Calculated properties

[PBEsol at r²SCAN's lattice] cubic AlAs, O substitutional on As next to a missing Al atom, q = -2, C3v: average O–Al bond length (3 bonds of the defect O, 64-site supercell, single k-point) = 1.926 Å